Calculated properties

We ran rev-vdW-DF2 on P2Se [P21/m, monoclinic] and found that its bulk modulus B is 31 GPa.
When ordered Mg0.25Hg0.125Zn0.625Te [P3m1, trigonal] is calculated with SG4, the formation energy is -0.40 eV per atom.